Calculated properties

PET-OMat-S (machine-learned potential) run on Fe2In3 in P-3m1 finished: G_VRH = 19.49 GPa, isotropic Young's modulus in the Voigt–Reuss–Hill (VRH) scheme = 53.43 GPa, elastic stiffness coefficient c11 = 96.06 GPa, elastic stiffness coefficient c12 = 83.21 GPa, elastic stiffness coefficient c13 = 28.21 GPa, elastic stiffness coefficient c33 = 148.9 GPa
PBEsol run on MgO₈P₂Sn in No. 12 finished: G_VRH = 60.14 GPa, isotropic Young's modulus in the Voigt–Reuss–Hill (VRH) scheme = 145.2 GPa, Voigt-Reuss-Hill Poisson ratio ν_VRH = 0.207, polycrystalline longitudinal sound velocity = 6.369 km s⁻¹, aggregate shear-wave velocity VS = 3.871 km s⁻¹
SevenNet-0 (machine-learned potential) run on As₂BaHfO₈ in No. 147 finished: G_VRH = 24.59 GPa, isotropic Young's modulus in the Voigt–Reuss–Hill (VRH) scheme = 59.57 GPa, elastic stiffness coefficient c11 = 63.98 GPa, elastic stiffness coefficient c12 = 7.61 GPa, elastic stiffness coefficient c13 = 26.41 GPa, elastic stiffness coefficient c33 = 64.62 GPa
PBEsol run on BiGaO₄ in No. 65 finished: G_VRH = 72.65 GPa, isotropic Young's modulus in the Voigt–Reuss–Hill (VRH) scheme = 190.5 GPa, Voigt-Reuss-Hill Poisson ratio ν_VRH = 0.311, polycrystalline longitudinal sound velocity = 5.758 km s⁻¹, aggregate shear-wave velocity VS = 3.016 km s⁻¹, elastic Debye temperature θD = 440.2 K
r²SCAN run on Cd₂MgS₃ in No. 164 finished: G_VRH = 42.50 GPa, isotropic Young's modulus in the Voigt–Reuss–Hill (VRH) scheme = 108.7 GPa, elastic stiffness coefficient c11 = 139.2 GPa, elastic stiffness coefficient c12 = 52.03 GPa, elastic stiffness coefficient c13 = 53.35 GPa
PBEsol run on MgSn4Se5 in C2/m finished: G_VRH = 27.92 GPa, isotropic Young's modulus in the Voigt–Reuss–Hill (VRH) scheme = 71.58 GPa, Voigt-Reuss-Hill Poisson ratio ν_VRH = 0.282, polycrystalline longitudinal sound velocity = 3.965 km s⁻¹, aggregate shear-wave velocity VS = 2.185 km s⁻¹, elastic Debye temperature θD = 246.7 K
MACE-MPA-0 (machine-learned potential) run on HfSnZr in No. 129 finished: G_VRH = 33.91 GPa, isotropic Young's modulus in the Voigt–Reuss–Hill (VRH) scheme = 91.66 GPa, elastic stiffness coefficient c11 = 118.8 GPa, elastic stiffness coefficient c12 = 101.4 GPa, elastic stiffness coefficient c13 = 79.67 GPa, elastic stiffness coefficient c33 = 171.8 GPa
MACE-MPA-0 (machine-learned potential) run on AsIr₄Sb₃Te₄ in No. 8 finished: G_VRH = 65.63 GPa, isotropic Young's modulus in the Voigt–Reuss–Hill (VRH) scheme = 167.7 GPa, highest Γ-point phonon frequency of the simulation cell = 211.5 cm^-1, E_mix (ref. IrAsTe and IrSbTe, both Pmn21) = 13.18 meV per atom, Voigt-Reuss-Hill Poisson ratio ν_VRH = 0.278, polycrystalline longitudinal sound velocity = 4.527 km s⁻¹
SevenNet-0 (machine-learned potential) run on Cr₃N₂ in No. 166 finished: G_VRH = 24.78 GPa, isotropic Young's modulus in the Voigt–Reuss–Hill (VRH) scheme = 73.01 GPa, elastic stiffness coefficient c11 = 511.8 GPa, elastic stiffness coefficient c12 = 440.0 GPa, elastic stiffness coefficient c13 = 370.8 GPa, elastic stiffness coefficient c33 = 708.4 GPa
MACE-MPA-0 (machine-learned potential) run on Hf₃N₄W in No. 65 finished: G_VRH = 113.8 GPa, isotropic Young's modulus in the Voigt–Reuss–Hill (VRH) scheme = 302.2 GPa, Voigt-Reuss-Hill Poisson ratio ν_VRH = 0.328, polycrystalline longitudinal sound velocity = 5.586 km s⁻¹, aggregate shear-wave velocity VS = 2.828 km s⁻¹, elastic Debye temperature θD = 420.4 K
EAM (force field) run on Al₂TaW in No. 6 (remark: doubtful: it relaxed to a cell whose proportions differ from the given one's by over 8%) finished: G_VRH = 35.63 GPa, isotropic Young's modulus in the Voigt–Reuss–Hill (VRH) scheme = 97.62 GPa, Voigt-Reuss-Hill Poisson ratio ν_VRH = 0.370, polycrystalline longitudinal sound velocity = 4.202 km s⁻¹, aggregate shear-wave velocity VS = 1.909 km s⁻¹, elastic Debye temperature θD = 245.5 K
SevenNet-0 (machine-learned potential) run on MnFe2Hf3Sb6 in P-31m (remark: doubtful: it relaxed to a cell whose proportions differ from the given one's by over 8%) finished: G_VRH = 24.45 GPa, isotropic Young's modulus in the Voigt–Reuss–Hill (VRH) scheme = 60.88 GPa, highest Γ-point phonon frequency of the simulation cell = 197.1 cm^-1, E_mix (ref. MnHfSb₂ and FeHfSb₂, both P3̄m1) = 27.33 meV per atom, Voigt-Reuss-Hill Poisson ratio ν_VRH = 0.245, polycrystalline longitudinal sound velocity = 2.790 km s⁻¹
PET-OMAD-S (machine-learned potential) run on AgAl₇ in No. 47 finished: G_VRH = 32.52 GPa, isotropic Young's modulus in the Voigt–Reuss–Hill (VRH) scheme = 86.50 GPa, Voigt-Reuss-Hill Poisson ratio ν_VRH = 0.330, polycrystalline longitudinal sound velocity = 5.807 km s⁻¹, aggregate shear-wave velocity VS = 2.927 km s⁻¹, elastic Debye temperature θD = 386.0 K
PET-MAD-S 1.6 (machine-learned potential) run on Hf4RhCu in P4/mmm finished: G_VRH = 47.97 GPa, isotropic Young's modulus in the Voigt–Reuss–Hill (VRH) scheme = 127.1 GPa, elastic stiffness coefficient c11 = 171.1 GPa, elastic stiffness coefficient c12 = 84.60 GPa, elastic stiffness coefficient c13 = 105.8 GPa, elastic stiffness coefficient c33 = 151.0 GPa
PET-OMAD-S (machine-learned potential) run on AgCu₃Sc₄ in No. 229 finished: G_VRH = 38.31 GPa, isotropic Young's modulus in the Voigt–Reuss–Hill (VRH) scheme = 100.6 GPa, highest Γ-point phonon frequency of the simulation cell = 244.1 cm^-1, E_mix (ref. ScAg and ScCu, both Pm3̄m) = 21.86 meV per atom, Voigt-Reuss-Hill Poisson ratio ν_VRH = 0.313, polycrystalline longitudinal sound velocity = 4.952 km s⁻¹
SevenNet-0 (machine-learned potential) run on Zr2TiNbN4 in I4/mmm finished: G_VRH = 93.79 GPa, isotropic Young's modulus in the Voigt–Reuss–Hill (VRH) scheme = 253.2 GPa, elastic stiffness coefficient c11 = 531.8 GPa, elastic stiffness coefficient c12 = 155.4 GPa, elastic stiffness coefficient c13 = 158.7 GPa, elastic stiffness coefficient c33 = 523.7 GPa
SevenNet-0 (machine-learned potential) run on Ga₄SrY in No. 119 finished: G_VRH = 12.83 GPa, isotropic Young's modulus in the Voigt–Reuss–Hill (VRH) scheme = 35.56 GPa, elastic stiffness coefficient c11 = 65.54 GPa, elastic stiffness coefficient c12 = 39.49 GPa, elastic stiffness coefficient c13 = 44.76 GPa, elastic stiffness coefficient c33 = 85.66 GPa
MACE-MPA-0 (machine-learned potential) run on CaHfSb₂ in No. 160 finished: G_VRH = 28.21 GPa, isotropic Young's modulus in the Voigt–Reuss–Hill (VRH) scheme = 71.75 GPa, elastic stiffness coefficient c11 = 82.49 GPa, elastic stiffness coefficient c12 = 26.86 GPa, elastic stiffness coefficient c13 = 42.10 GPa, elastic stiffness coefficient c33 = 88.65 GPa
PBEsol run on ordered LiCd₀.₅Zn₀.₅As in No. 160 finished: G_VRH = 36.84 GPa, isotropic Young's modulus in the Voigt–Reuss–Hill (VRH) scheme = 90.57 GPa, elastic stiffness coefficient c11 = 105.5 GPa, elastic stiffness coefficient c12 = 30.42 GPa, elastic stiffness coefficient c13 = 28.80 GPa
PET-OMat-S (machine-learned potential) run on PtSiTi in No. 189 finished: G_VRH = 77.89 GPa, isotropic Young's modulus in the Voigt–Reuss–Hill (VRH) scheme = 204.7 GPa, elastic stiffness coefficient c11 = 293.3 GPa, elastic stiffness coefficient c12 = 135.5 GPa, elastic stiffness coefficient c13 = 141.1 GPa, elastic stiffness coefficient c33 = 236.8 GPa
PET-OMat-S (machine-learned potential) run on ZrTi2InB in P4/mmm finished: G_VRH = 81.32 GPa, isotropic Young's modulus in the Voigt–Reuss–Hill (VRH) scheme = 198.2 GPa, elastic stiffness coefficient c11 = 246.3 GPa, elastic stiffness coefficient c12 = 62.76 GPa, elastic stiffness coefficient c13 = 44.87 GPa, elastic stiffness coefficient c33 = 257.9 GPa
rVV10 run on GaLaO₂S in No. 99 finished: G_VRH = 43.28 GPa, isotropic Young's modulus in the Voigt–Reuss–Hill (VRH) scheme = 112.3 GPa, elastic stiffness coefficient c11 = 157.6 GPa, elastic stiffness coefficient c12 = 91.08 GPa, elastic stiffness coefficient c13 = 54.95 GPa
PBEsol run on RhRuScZr in No. 99 finished: G_VRH = 69.71 GPa, isotropic Young's modulus in the Voigt–Reuss–Hill (VRH) scheme = 184.0 GPa, elastic stiffness coefficient c11 = 279.9 GPa, elastic stiffness coefficient c12 = 120.7 GPa, elastic stiffness coefficient c13 = 113.3 GPa, elastic stiffness coefficient c33 = 277.1 GPa
PET-MAD-S 1.6 (machine-learned potential) run on GaInSb₃Tl in No. 9 finished: G_VRH = 20.63 GPa, isotropic Young's modulus in the Voigt–Reuss–Hill (VRH) scheme = 53.41 GPa, Voigt-Reuss-Hill Poisson ratio ν_VRH = 0.295, polycrystalline longitudinal sound velocity = 3.379 km s⁻¹, aggregate shear-wave velocity VS = 1.823 km s⁻¹, elastic Debye temperature θD = 187.7 K
PBEsol run on tricalcium tungstate (Ca₃WO₆) in No. 12 finished: G_VRH = 56.23 GPa, isotropic Young's modulus in the Voigt–Reuss–Hill (VRH) scheme = 146.9 GPa, Voigt-Reuss-Hill Poisson ratio ν_VRH = 0.307, polycrystalline longitudinal sound velocity = 6.263 km s⁻¹, aggregate shear-wave velocity VS = 3.308 km s⁻¹
PET-OMat-S (machine-learned potential) run on CaGeZn₃ in No. 107 finished: G_VRH = 34.67 GPa, isotropic Young's modulus in the Voigt–Reuss–Hill (VRH) scheme = 86.57 GPa, Voigt-Reuss-Hill Poisson ratio ν_VRH = 0.248, polycrystalline longitudinal sound velocity = 4.397 km s⁻¹, aggregate shear-wave velocity VS = 2.544 km s⁻¹, elastic Debye temperature θD = 314.2 K
PBEsol run on AlLaSSe in No. 6 finished: G_VRH = 40.67 GPa, isotropic Young's modulus in the Voigt–Reuss–Hill (VRH) scheme = 100.8 GPa, highest Γ-point phonon frequency of the simulation cell = 378.1 cm^-1, Voigt-Reuss-Hill Poisson ratio ν_VRH = 0.239, polycrystalline longitudinal sound velocity = 4.779 km s⁻¹, aggregate shear-wave velocity VS = 2.800 km s⁻¹
MACE-MPA-0 (machine-learned potential) run on Ag₄InO₈Y₃ in No. 166 finished: G_VRH = 30.06 GPa, isotropic Young's modulus in the Voigt–Reuss–Hill (VRH) scheme = 81.75 GPa, Voigt-Reuss-Hill Poisson ratio ν_VRH = 0.360
PET-MAD-S 1.6 (machine-learned potential) run on ordered KAuSe₀.₅S₀.₅ in No. 26 finished: G_VRH = 4.83 GPa, isotropic Young's modulus in the Voigt–Reuss–Hill (VRH) scheme = 12.84 GPa, highest Γ-point phonon frequency of the simulation cell = 323.7 cm^-1, E_mix (ref. KAuS and KAuSe, both Pnma) = 1.037 meV per atom, Voigt-Reuss-Hill Poisson ratio ν_VRH = 0.328, polycrystalline longitudinal sound velocity = 1.940 km s⁻¹
PBEsol run on ordered PbSe₀.₈Te₀.₂ in No. 166 finished: G_VRH = 29.50 GPa, isotropic Young's modulus in the Voigt–Reuss–Hill (VRH) scheme = 74.36 GPa, elastic stiffness coefficient c11 = 89.58 GPa, elastic stiffness coefficient c12 = 25.63 GPa, elastic stiffness coefficient c13 = 40.39 GPa
PET-OMat-S (machine-learned potential) run on InIr₄Y in No. 216 finished: G_VRH = 39.54 GPa, isotropic Young's modulus in the Voigt–Reuss–Hill (VRH) scheme = 111.3 GPa, elastic stiffness coefficient c11 = 219.0 GPa, elastic stiffness coefficient c12 = 190.1 GPa, elastic stiffness coefficient c44 = 75.40 GPa, Voigt-Reuss-Hill Poisson ratio ν_VRH = 0.407
PET-OMat-S (machine-learned potential) run on LaNOSr in No. 160 finished: G_VRH = 49.10 GPa, isotropic Young's modulus in the Voigt–Reuss–Hill (VRH) scheme = 126.1 GPa, elastic stiffness coefficient c11 = 178.0 GPa, elastic stiffness coefficient c12 = 67.65 GPa, elastic stiffness coefficient c13 = 55.21 GPa, elastic stiffness coefficient c33 = 165.4 GPa